When the gas-phase dissociation Zr(MeCp)⁺ → Zr⁺ + MeCp is calculated with ωB97M-V//ωB97X-D3(BJ) (remark: not checked against measurements; an atom's spin-orbit lowering may be too small), the energy of dissociation at 0 K is 5.20 eV.

When the reaction Si-H + HF → Si-F + H2 of one molecule with one Si-H bond in amorphous SiCN:H with a hydrogen content of 39 at.% (simulation cell Si₃₆N₂₂C₂₈H₅₄) (attack at Si with 1 H, 1 N and 2 C nearest neighbors, breaking a typical 1.5 Å bond to H, itself attached to 1 Si) is calculated with PBE0-D3(BJ) on r²SCAN+rVV10 geometries (remark: not checked against measurements; the glass is a bond-switching model), the initial-state energy (molecule next to the bond) referenced to the free gas and the bare glass is -0.30 eV.

When a free-standing ZrO₂ slab (parent phase: polar orthorhombic Pca21, orientation: (001), cation layers: 6) (polar axis along c, 1×2 cell, OH⁻ added to the positive face and H⁺ to the negative face, 3 of each per 53 Å² cell) is calculated with r²SCAN+rVV10 (remark: not checked against measurements), the average M–(μ_2-OH) bond length at the P− surface is 2.22 Å and the average QTAIM charge of OH with 2 cation neighbors at the surface with negative polarization charge is -0.69 e.

When HfCl₄-adsorbed hydroxylated anatase TiO₂ (001) surface, 4.7 terminal OH groups/nm² (molecular adsorption, coverage 0.78 nm⁻²) is calculated with r²SCAN+rVV10 (remark: the real surface's reconstruction is left out), the total Bader charge summed over the adsorbate atoms, net of nuclear charge is -0.05 e and the adsorption-induced change in vacuum level, ΔE_vac is 0.17 eV.

We ran scalar-relativistic PBE0 on an isolated pair of neutral Rh and Sb atoms (lowest electronic state found, head-on collision, by centre-of-mass energy) (remark: not checked against measurements) and found that its apsis of the collision at 1 eV is 1.917 Å, its apsis of the collision at 3 eV is 1.838 Å, its apsis of the collision at 10 eV is 1.678 Å, its apsis of the collision at 30 eV is 1.479 Å, its apsis of the collision at 100 eV is 1.218 Å and its apsis of the collision at 300 eV is 0.965 Å.

We ran ωB97M-V//ωB97X-D3(BJ) on gaseous MoCl4(PMe3)2 (name: tetrachlorobis(trimethylphosphine)molybdenum) (remark: the singlet is spin-contaminated, so the true gap is probably about twice this) and found that its electronic energy of the singlet state with respect to the triplet state is 0.41 eV.

When a germanium-on-gallium substitution complexed with a nitrogen-on-oxygen substitution in β-gallium sesquioxide (space group C2/m) (charge 0, on the Ga site with 4 O at 1.84 to 1.87 Å and the O site with 4 Ga at 1.87 to 2.07 Å, atom: O with 1 Ge at 1.80 Å and 2 Ga at 1.88 to 1.99 Å, 1.8 Å from the defect) is calculated with HSE06 ΔSCF on r²SCAN geometries (remark: such values missed their lab check), the O 1s binding energy shift with respect to the corresponding site in the pristine bulk is 0.55 eV and the O 1s binding energy minus its site-averaged value in the defect-free lattice is 0.68 eV.

When the first intermediate in the aqueous cleavage of the Si-O bond of Si(CH3)(OH)2-OSiH3 (a cluster model of a low-k organosilicate) by HF (3 further explicit waters, etchant at 1 mol/L, associative path; at this point: adduct) is calculated with B3LYP-D4/C-PCM, the length of the Si–O bond to the leaving group is 1.814 Å, the Si–F distance to the incoming group is 1.772 Å and the angle between the newly bound group and the leaving group at the reaction center is 173 deg.

When the reaction CHCHC(O)CHCHC* → CCHCHC(O)CHC* + H* on Mo(110) is calculated with rev-vdW-DF2 (remark: this method missed its lab check), the activation barrier relative to the adsorbed reactant is 0.74 eV.

When a carbon-on-nitrogen substitution complexed with a vacant nitrogen site in c-boron nitride (charge-state-specific ground-state geometry) is calculated with DFT-HSE06 (remark: not checked against measurements), the ε(+1/0) − E_VBM at ΔV/V = -1.5% (hydrostatic) is 1.230 eV, the ε(+1/0) − E_VBM at ΔV/V = +1.5% (hydrostatic) is 1.445 eV, the (+1/0) transition level above the valence band maximum under -2% biaxial (001) in-plane strain, for the lowest-energy orientation is 1.057 eV, the (+1/0) transition level above the valence band maximum under +2% biaxial (001) in-plane strain, for the lowest-energy orientation is 1.401 eV, the (+1/0) charge transition level above the VBM at -1% strain under uniaxial stress along [110], most favorable defect orientation is 1.253 eV and the (+1/0) charge transition level above the VBM at +1% strain under uniaxial stress along [110], most favorable defect orientation is 1.341 eV.

We ran r²SCAN+rVV10 on a shorted capacitor of polar (Pca21) Hf0.5Zr0.5O2 (111) between Ru(0001) electrodes (6 cation planes thick, ordered alloy, hcp Ru strained to fit the film, abrupt single-domain model, polarization counted from cubic fluorite, polarized from bottom to top, with one O vacancy just above cation plane 4 from the bottom (by its place in the cubic fluorite), on a site that is fourfold in the bulk, one per 45 Å², neutral cell) (remark: not checked against measurements) and found that its VFE (uncorrected, relative to O₂ at 0 K) is 6.52 eV, its number of electrons accepted from the defect by the atoms of the bottom electrode itself, from Bader charge analysis is 0.03 and its Bader electron transfer from the defect to the top electrode atoms is 0.06.

We ran r²SCAN on r²SCAN+rVV10 geometries on a surface Al atom (bonded to 8 Al, and to Mo of the adsorbate; level with the adsorbate-free surface's top heavy atom; one of 2 alike) beside the adsorbed product of the step MoCl5 → MoCl4* + Cl* on bare Al(111) slab (surface coverage 0.91 nm⁻²) (remark: the product may have lower forms) and found that its Al Bader charge (ground state) is 0.57 e, its Al Bader charge (core-hole state, incl. hole charge) is -1.18 e and its CLS_max − CLS_min for Al 2p3/2 over like atoms (initial state) is 0.07 eV.

We ran ωB97M-V/SMD//B3LYP-D4 with no outer waters on aqueous [TaOCl(OH)3(H2O)]⁻ (distorted octahedral, singlet) and found that its orbital energy of the HOMO is -9.734 eV, its LUMO level (possibly a diffuse orbital) is 0.727 eV, its continuum-model energy of solvation is -312.8 kJ mol⁻¹ and its dipole moment (origin at the center of mass) is 8.04 D.

When an aluminum-on-gallium substitution complexed with a vacant gallium site in wurtzite gallium mononitride (space group P6₃mc) (charge -2, spin 1/2, about C1 symmetry, nucleus: N with 4 Ga at 1.94 to 1.96 Å, 2.97 Å from the atom with the most spin) is calculated with r²SCAN on HSE06 geometries (remark: in a test radical the isotropic part was over 25% off the all-electron value), the isotropic part of the nitrogen-14 hyperfine tensor is 5.28 MHz and the axial part b of the ¹⁴N hyperfine interaction (A∥ = a_iso + 2b) is 2.21 MHz.

We ran ωB97X-D3(BJ) on gaseous TeBr4⁺ (doublet, cation of: tellurium tetrabromide) and found that its shortest center-to-ligand Te-Br distance is 2.396 Å, its max. central atom-ligand distance d(Te-Br) is 2.516 Å, its smallest Br–Te–Br bond angle is 99 deg and its θ_max(Br–Te–Br) is 151 deg.

We ran DFT-PBEsol on the band of the antisymmetric Si-H stretch of SiH2 bonded to I and N (one mode per cell) at the reacting site after the step N-H* + SiH2I2 → N-SiH2I* + HI on NH₂/NH-terminated β-Si₃N₄(0001) (6.0 NH₂ nm⁻², 6.0 NH nm⁻²) (cell area 1.5 nm²) (remark: such values missed their lab check in r2SCAN+rVV10; the product may have lower forms) and found that its ω_harm is 2165 cm^-1.